First-principles data

With LAK on r²SCAN geometries, we obtain for an O atom (bonded to 1 In, 1 Ga and 2 Zn; to 1 In, 2 Ga and 1 Zn without the defect; 2.18 Å from the defect) at an O vacancy holding one H (charge +1; as H on metal; the missing O was bonded to 1 In, 1 Ga and 2 Zn; nearest metals Ga at 1.9 Å, Zn at 2.3 Å, Zn at 2.4 Å, In at 2.5 Å and Zn at 3.2 Å) in am-InGaZnO4 (remark: such values missed their lab check; a learned potential made the glass) a quadrupole coupling C_Q of ¹⁷O of 3.12 MHz.